| Compound | Case | Functional | Theoretical band gap [eV] |
|---|---|---|---|
| GaInS₂ | ultrathin sheet, parallel-stacked bilayer, S on top of In | PBE+D3(BJ) | 1.42 |